First-principles data

## the gas-phase dissociation PtCl2(cod) → PtCl(cod) + Cl, cod: 1,5-cyclooctadiene
B2GP-PLYP-D3(BJ)//ωB97X-D3(BJ) results
remark: not checked against measurements
energy required to break the bond at T = 0 K: 3.71 eV

## polar orthorhombic (Pca21) ZrO2, -3% biaxial strain in the (101) plane of the film
DFT-r2SCAN results
remark: not checked against measurements
calculated Eg: 4.39 eV

## amorphous Ga-Zn oxide (Ga:Zn = 5:1), 13 non-hydroxyl O atoms (those within 4 Å of the defect) at interstitial H (charge -1; as a hydroxyl; nearest metals Ga at 2.3 Å, Ga at 2.4 Å, Ga at 2.6 Å, Zn at 2.7 Å and Ga at 3.1 Å)
DFT-r2SCAN results
remark: not checked against measurements; a learned potential made the glass; metals trap two of the electrons; without the cell's charged background, about 0.2 eV higher per unit of positive charge
mean O 1s ΔBE (initial state, same atoms, defective minus defect-free): -0.19 eV

## chlorine incorporated in place of oxygen in a low-density amorphous InGaZnO4 network (mass density 5.24 g/cm³), oxygen position formerly bound to gallium (1.82 Å), zinc (1.90 Å) and indium (2.11 Å)
DFT-HSE06 results
remark: a learned potential made the glass; not checked against measurements; one site in one model
Fermi level, counted upwards from the conduction band minimum, at which the ion takes two electrons and parts into a neutral O vacancy and a distant ion (charge +1): -0.12 eV

## 4H-silicon carbide, C-site vacancy paired with Mg substituting for Si, 4H polytype, charge 0, Cs symmetry, local vibrational mode: the 2nd highest of 3, mostly of atoms other than the defect's Mg, in a phonon gap
HSE06 at r2SCAN's lattice results
remark: its lab check passed, but had no case like this
harmonic wavenumber ν̃: 699 cm-1

## ferroelectric orthorhombic (Pca2_1) Hf0.5Zr0.5O2(111) sandwiched between short-circuited Pt(111) electrodes, 6 cation planes thick, ordered alloy, fcc Pt strained to fit the film, abrupt single-domain model, polarization counted from cubic fluorite, with W in place of all the outermost cations and 1 O added for each outermost cation at its top interface
RPBE on r2SCAN+rVV10 geometries results
remark: not checked against measurements; an electrode reconstructed; sensitive to spin
up-minus-down polarization difference in n-type SBH, averaged over both electrodes: -0.19 eV

## amorphous Al2O3 on the (-201) surface of β-Ga2O3, O atom (bonded to 3 Ga at 1.83 to 1.93 Å; 5.0 Å from the defect's centre; 5.7 Å into the β-Ga2O3 from the interface) at an O vacancy with added 2 H (charge +2; 2.4 Å into the β-Ga2O3 from the interface) in a stack
HSE06 ΔSCF results
remark: atoms' shifts narrowly missed their lab check; one small model of the interface; the glass has partly ordered
O 1s chemical shift relative to the same atom in the absence of the defect: 0.47 eV

## Si0.5Ge0.5(100)-p(2×2) (clean, asymmetric-dimer model), C atom (in CH3; bonded to 3 H, and to Si of the surface) of reacted AlMe2(OiPr) (split into C4H10AlO (on Ge and Si) and CH3 (on Si)), coverage 0.82 × 10¹⁴ cm⁻²
r2SCAN on r2SCAN+rVV10 geometries results
remark: one random arrangement of the alloy; other products may be lower
ground-state Bader charge of C: -0.70 e
Bader charge of C with the core hole (hole charge included): -1.39 e
gain in QTAIM electron population of the adsorbate due to the core hole (exaggerates the charge transfer): 0.25

## wurtzite AlN (space group P63mc), Hf on Al's site next to Si on Al's site, charge +1, spin 1/2, about C1 symmetry, nucleus: Al with 4 N at 1.86 to 1.89 Å, 3.18 Å from the atom with the most spin
PBEsol on HSE06 geometries results
remark: sensitive to the k-mesh; the isotropic part lacks core polarization
²⁷Al isotropic hyperfine coupling constant: 38.3 MHz
axial part b of the aluminum-27 hyperfine interaction (A∥ = A_iso + 2b): 2.05 MHz

## EtSH adsorbed on bare WC(0001), ending in W, not dissociated, surface concentration 1.14E14 cm-2
r2SCAN+rVV10 results
remark: at best metastable, as a reacted form is lower in r2SCAN+rVV10
shortest S-W bond length between adsorbate and surface: 2.42 Å
maximum change in S–H bond length upon adsorption: 0.033 Å
maximum change in S–C bond length upon adsorption: 0.018 Å

## non-crystalline In-Ga oxide of metal composition In:Ga = 2:1, In atom (bonded to 6 O at 2.08 to 2.42 Å), defect-free, melt-quenched sample 8
HSE06 on r2SCAN geometries results
remark: such values missed their lab check, which had only other elements; a learned potential made the glass
¹¹⁵In quadrupolar coupling constant C_Q: 309 MHz

## the reaction Rh(hfac)(CO)2* → Rh(hfac)(CO)* + CO* on Rh(211) precovered with 10.1 H per nm², 1.78 nm² cell, hfac: hexafluoroacetylacetonate
harmonic transition-state theory on r2SCAN+rVV10//rev-vdW-DF2 results
remark: the same calculation in rev-vdW-DF2 missed its lab check on clean surfaces' barriers; the slab's lower magnetic state isn't used; may be too fast, as any rise to the separated fragments isn't counted
lg(k_fwd/s⁻¹) at 200 °C: 12.5
lg(k_fwd/s⁻¹) at 300 °C: 12.6
lg(k_fwd/s⁻¹) at 400 °C: 12.6
common logarithm of the reaction probability per surface collision from the gas phase at 300 °C, layer blocking not included: 0.0

## N dangling bond (backed by two Si) with Se in place of the N near the interface of SiO2 on Si3N4, a-Si3N4 side of interface 1, d = 4.4 Å
DFT-HSE06 results
remark: one site in one model
net spin moment, q = +2: 0.00 μ_B
length of the shortest bond formed by the Se atom, with N, charge state +2: 2.032 Å
q_IAO(Se), charge state +2: 0.03 e

## an NbOI2-type monolayer of TaOFCl (Cl and F on alternate bridges, with the metals paired across Cl), relaxed from a polar start
r2SCAN+rVV10 results
remark: not checked against measurements; it has no polar well
valence band maximum relative to the vacuum above (at X): -5.550 eV
vacuum-aligned CBM at Y (top-side vacuum reference): -4.520 eV

## TiN(111), with a full layer of O in the places of the next N, and H on one O in three, Hf atom (in C8H27HfN4; bonded to 4 N, and to O of the surface) of reacted Hf(NMe2)4 (turned into C8H27HfN4 (with H3 from the slab, on O)), coverage 0.62 per nm²
PBEsol ΔSCF on r2SCAN+rVV10 geometries results
remark: its lab check passed, but had no case like this; an idealized termination; its calibration, in a metal, may not carry over; other products may be lower; less sure for a transition metal in a compound
Hf 4f7/2 core-level binding energy (CLBE, Fermi-level reference, aligned to one measured peak): 16.70 eV

## a free-standing (001) film of 6 cation layers cut from antipolar orthorhombic (Pbca) Hf0.5Zr0.5O2, indexed on a 10.0 × 5.2 × 5.1 Å cell, Hf and Zr in alternate planes, bare, doped with 2 Y for Hf and 1 O vacancy per 53 Å² cell, dopants in the outermost cation layer
r2SCAN+rVV10 results
remark: not checked against measurements; includes a lasting rearrangement of the host
solution energy relative to bixbyite Y2O3 and monoclinic HfO2: -0.374 eV per Y
vacuum-level offset of the doped film minus that of the undoped film (dopant-side face relative to the opposite face): -0.11 eV

## Sn_i in amorphous La2O3, charge state +4, ground-state site in each structural model, averaged over models
DFT-r2SCAN results
remark: a learned potential made the glass
net atomic charge of Sn from Bader analysis: 2.38 e
net spin magnetization: 0.0 μ_B

## La2Si2O7 in non-crystalline form, reaction La-O + H2 → La-H + H-O of one molecule with one La-O bond, one site selected for a low-lying transition state and product, d(La–O) = 2.36 Å, ∠La–O–La = 109° and 110° involving this bond, attacked La with 7 O neighbors, leaving O with 3 La
transition-state theory on r2SCAN+rVV10 results
remark: not checked against measurements; a learned potential made the glass; the search is unsure in glasses with a metal; includes the molecule's move from another atom, where it may react more easily; the attacked bond doesn't fully break; no tunnelling or back reaction
log10(k/s⁻¹) at 400 °C, with the molecule already next to the bond: 11.0
log10(k/s⁻¹) at 900 °C, with the molecule already next to the bond: 11.7

## amorphous phase of In-Ga-Zn-O with 1:1:4 cation stoichiometry, O atom (neighbours Zn at 1.95 Å (which has 4 O), In at 2.12 Å (4 O), In at 2.15 Å (4 O), Zn at 2.26 Å (4 O); 2.56 Å from the defect) at an O vacancy (charge 0; the missing O was bonded to 1 In, 1 Ga and 2 Zn; nearest metals Ga at 1.6 Å, Zn at 1.7 Å, In at 2.1 Å, Zn at 2.6 Å and Ga at 3.3 Å)
r2SCAN with half a core hole results
remark: such values missed their lab check; a learned potential made the glass
E_onset(with defect) − E_onset(without defect) for the same atom's O K-edge absorption: -0.53 eV
O K-edge absorption centroid shift relative to the same atom without the defect: -0.22 eV

## SiHCl3 adsorbate on a CoSi(100) slab with Co/Si termination and 1.9 preadsorbed C5H5 per nm², simulation cell of 1.56 nm² in the surface plane
RPBE//rev-vdW-DF2 results
remark: the same calculation in rev-vdW-DF2 missed its lab check on clean surfaces
surface binding energy of the adsorbate, Eb (negative if bound): 0.25 eV

## a single W adatom on Cu(111) with Sb in a quarter of its top layer
RPBE results
remark: not checked against measurements; the adatom is metastable, as it's lower once it enters or rearranges the surface; functionals disagree on its spin; the added element's arrangement is assumed
lowest hopping diffusion barrier: 0.529 eV
E_exch, barrier for swapping with a top-layer atom: 0.720 eV

## single Al adatom on Al(111) with 25% of the surface-layer atoms replaced by Bi
DFT-PBEsol results
remark: the same calculation in r2SCAN+rVV10 missed its lab check on metal adatoms; the adatom is metastable, as it's lower once it enters or rearranges the surface; the added element's arrangement is assumed
adatom binding energy relative to the free atom (negative = bound): -3.005 eV

## CuBr(110), reaction Cu* + pyridine(g) → Cu(py)* (py = pyridine) at a top Cu atom (originally bonded to 3 Br), 1.78 nm² cell
ωB97M-V//r2SCAN+rVV10 results
remark: not checked against measurements; the whole slab distorted, so it may not be the real surface
ligand uptake energy (negative = exothermic): -1.06 eV

## P21/c-Hf0.5Zr0.5O2, on a (011) polar-phase template at -3% epitaxial strain, in its own energetically favored orientation, one Hf16Zr16O64 quasirandom configuration
DFT-r2SCAN results
remark: not checked against measurements
energy relative to the polar o-phase (Pca2_1) film: -106.0 meV per formula unit

## monoclinic gallium oxide, interstitial H atom paired with Li substituting for Ga, Ga site, CN = 4 (O), d_avg = 1.84 Å, M = 2 μB (q = +1), 1 μB (q = 0)
DFT-HSE06 results
remark: such energies were too low in their lab check
vertical transition energy for radiative electron capture, initial charge state +1: 1.89 eV

## first transition state in the aqueous cleavage of the Si-O bond of SiF3-OZr(OH)3 (a cluster model of a silicate of Zr) by HF with H3O⁺, 3 further explicit waters, etchant at 1 mol/L, its parts already together, associative path; at this point: Si-F forms and H transfer
B3LYP-D4/C-PCM results
silicon–oxygen separation along the bond to the leaving group: 1.589 Å
imaginary frequency magnitude: 143 cm-1
forming Si–F bond distance: 2.354 Å
entering group–reaction centre–leaving group angle: 83 deg

## BCl3 adsorbed on bare Au(111), coverage 0.86 per nm², intact
r2SCAN+rVV10 results
remark: the real surface's reconstruction is left out
q_ads (Bader, net): 0.00 e
ΔWF on adsorption: -0.26 eV

## reaction Ni(CH2CHCH2)(Cp)* + H* → Ni(CH2CHCH2)* + CpH* on Al-terminated NiAl(100)
optB88-vdW//rev-vdW-DF2 results
remark: the same calculation in rev-vdW-DF2 missed its lab check; only an estimate, as no saddle converged
ΔE‡ from the separately adsorbed reactants: 0.90 eV

## substitutional N on an O site with added F near the amorphous SiO2/amorphous InGaZnO4 interface, a-InGaZnO4 side of interface 1, d = 1.3 Å
DFT-r2SCAN results
remark: one site in one model; a metastable level in HSE06; the glass itself may hold the carrier; includes a wider rearrangement of the stack; an unsure charge correction; its depth differs with its charge; the same calculation in HSE06 missed its lab check
defect level (+6/+5) above EV of a-InGaZnO4: 1.05 eV
defect level (+4/+3) above EV of a-InGaZnO4: 1.36 eV
defect level (+3/+2) above EV of a-InGaZnO4: 0.75 eV

## monoclinic hafnium oxide (space group #14), Si substituting for Hf paired with Sc substituting for Hf, charge -2, C1 symmetry, local vibrational mode: the highest of 2, mainly a stretch of O-Si
PBEsol at r2SCAN's lattice results
remark: its lab check passed, but had no case like this
harmonic wavenumber ν̃: 857 cm-1

## rutile tin dioxide, C substituting for O, μ_tot(q = +3) = 1 μB, μ_tot(q = +2) = 0 μB
HISS results
remark: it has rearranged away from the named sites; the same atoms are lower as another defect; this method missed its lab check
charge-state transition level (+3/+2) referenced to the VBM: 2.61 eV
charge-state transition level (+3/+2) under the CBM: 1.44 eV

## bare tetragonal SrTiO3(001), TiO2-ended, ordered monolayer of the amine C10H6F17N (R-NH2 → RNH2*, R = 1H,1H,2H,2H-perfluorodecyl)
r2SCAN+rVV10 on rev-vdW-DF2 geometries results
remark: not checked against measurements; a small difference, which magnifies errors
ΔE per added molecule (1.65 → 2.20 molecules/nm², ΔE < 0 favorable): -1.8 eV
ΔE per added molecule (2.20 → 3.30 molecules/nm², ΔE < 0 favorable): -1.9 eV